{"compound": "alpha-Bi2Ti4O11", "experiment": "density = 6.1 g/cm³ (single crystal, pycnometric)", "method": "r²SCAN", "density [g/cm³]": 6.24, "energy above competing phases [meV/atom]": -5, "cohesive energy [eV/atom]": 5.96}
{"compound": "hexagonal close-packed Zn", "system": "spin polarisation off", "experiment": "Zn (P63/mmc): density = 7.144 g/cm³ (polycrystal, 296 K, pure, soft, cast), cohesive energy = 31.2 kcal/mol (298 K)", "method": "r²SCAN", "density [g/cm³]": 7.55, "cohesive energy [eV/atom]": 1.46, "states at Fermi level [per eV per atom]": 0.185}